Computed values

We ran PBE on the (100) face of CuHg3Te4 (P-43m) and found that its work function is 5.01 eV.
When the (0001) face of Cs3C8 (P-6m2) (a different cut) is calculated with r²SCAN+rVV10, the work function is 1.94 eV.
When the (010) face of LiRu2Al3 (Cmmm) is calculated with r²SCAN+rVV10, the work function is 3.12 eV.
We ran r2SCAN on the (001) face of PaPO (P4/nmm) and found that its work function is 5.58 eV.
When the (001) face of Ba3Mg4Si4 (I4/mmm) is calculated with PBE, the work function is 1.72 eV.
When the (111) face of CsCl-type LaIn is calculated with r²SCAN+rVV10, the work function is 3.50 eV.
We ran r²SCAN+rVV10 on the (01-11) face of anti-CdI2-type tantalum hemicarbide and found that its work function is 4.55 eV.
When the (100) face of RaPtP (P2_1/c) is calculated with r2SCAN, the work function is 1.43 eV.
We ran r²SCAN+rVV10 on the (001) face of La2ThTe3 (Immm) and found that its work function is 2.88 eV.
We ran PBE on the (101) face of Ba2Bi3 (Immm) and found that its work function is 3.06 eV.
When the (110) surface of beta-MoGe2 (I4/mmm) is calculated with PBE, the work function is 4.23 eV.
We ran PBE on the (100) face of zirconium monophosphide (Fm-3m) and found that its work function is 3.79 eV.
We ran r²SCAN+rVV10 on the (0001) face of RbTa2PS2 (P6_3/mmc) and found that its work function is 2.41 eV.
When the (001) face of La2Ir3Al3 (P4/nmm) is calculated with r2SCAN, the work function is 2.22 eV.
When the (0001) surface of Cu2Ga2Al (P-3m1) is calculated with r2SCAN, the work function is 4.89 eV.
We ran PBE on the (011) surface of PtGe2 (Pnnm) and found that its work function is 4.39 eV.
We ran r2SCAN on the (150) face of AuZr3N2 (Cmcm) and found that its work function is 3.11 eV.
When the (201) surface of Y2MgGa2 (P4/mbm) is calculated with PBE, the work function is 3.71 eV.
We ran r2SCAN on the (101) face of AcGaGe (Imma) and found that its work function is 2.22 eV.
When the (131) face of Ac2Ru2Al (Cmce) is calculated with r2SCAN, the work function is 2.94 eV.
We ran r2SCAN on the (112) face of MgNiGa2 (Cmcm) (non-spin-polarized) and found that its work function is 4.23 eV.
We ran r²SCAN+rVV10 on the (011) face of ZrPt (Pmma) and found that its work function is 3.76 eV.
We ran r2SCAN on the (20-21) face of Ag11Sb (P-3m1) and found that its work function is 4.50 eV.
We ran r²SCAN+rVV10 on the (011) face of MnP-type palladium monogermanide (Pnma) and found that its work function is 4.72 eV.